compound	symmetry	case	method	remark	effective mass of electrons [m0]
CdHgZn₂S₄	P1, triclinic	P1 order with 58% unlike pairs	DFT-PBEsol	-	0.11
LuNbO4	P-4m2	at 12 GPa	DFT-r2SCAN	doubtful	0.65
InScBN₃	Cm, monoclinic	-	DFT-PBEsol	-	0.36
Sn2ZrTiO6	Pmm2	-	rVV10	-	0.33
TiSiO₄	I4₁md, tetragonal	-	AM05	-	1.91
YScInN3	Imm2	-	DFT-PBE	-	0.40
InGa₂AlO₆	Cm, monoclinic	-	PW91	-	0.23
AlB₃As₄	Pmm2, orthorhombic	-	rev-vdW-DF2	doubtful	0.28
CsFeMo2O8	P-3m1	-	DFT-r2SCAN	doubtful	1.39
SbFeO₃	R3m, rhombohedral	+1.5% uniaxial strain along [0001], other dimensions held	DFT-PBE	-	3.34
SnSi₄C₅	R3m, rhombohedral	-	PBE+D3(BJ)	-	0.37
TaNbO₅	Pmm2, orthorhombic	-	DFT-PBE	-	0.58
LiGaS₂	R3m, rhombohedral	-	optB88-vdW	-	0.19
In₂Al₃As₅	R3m, rhombohedral	-	DFT (LDA)	-	0.05
YNbO₄	P2₁, monoclinic	-1% biaxial strain in the (001) plane	DFT-PBEsol	-	1.48
WMoSe₂Te₂	P-6m2, hexagonal	-	PBE+D3(BJ)	-	0.70
Mg2Zn3O5	Imm2	+2% uniaxial strain along [100], other dimensions held	PBE+D3(BJ)	-	0.24
beta-SbO2	C2/c	+1.6% uniaxial strain along [001]	PBEsol+D3(BJ)	-	0.77
BiGa₂N₃	Cm, monoclinic	-	DFT-r2SCAN	-	0.52
InGa₂Al₃P₆	Cm, monoclinic	+1.6% uniaxial strain along [001], other dimensions held	PBEsol+D3	-	0.33
ScInBi₂O₆	R3, rhombohedral	+6.75% shear strain between [0001] and [11-20]	DFT-r2SCAN	doubtful	0.74
PbSc₂ZrO₆	R32, rhombohedral	-	TPSS	-	0.74
B₃AsSb₂	I-4m2, tetragonal	-	DFT-PBEsol	-	0.31
Al₃PAs₂	I-4m2, tetragonal	-	PBE+D3(BJ)	doubtful	0.33
Ta₂O₅	Cmmm, orthorhombic	+2.4% biaxial strain in the (010) plane	GLLB-SC	doubtful	0.55
NaMg₄LaBi₄	P2/m, monoclinic	-	DFT (LDA)	-	0.16
Cd₂P₂O₇	C2/m, monoclinic	-	PW91	-	0.40
NaLiAs₂F₁₂	R-3m, rhombohedral	-	DFT-PBE	-	1.02
Zn₃SSeTe	P3m1, trigonal	-	PW91	-	0.09
GeSn5N8	F-43m	+1.5% uniaxial strain along [001]	SCAN	-	0.11
P₂Se₅	Fdd2, orthorhombic	+2.4% biaxial strain in the (100) plane	DFT-PBEsol	-	0.55
AlB₇N₈	Pmm2, orthorhombic	at 3 GPa	PBE+D3(BJ)	-	0.52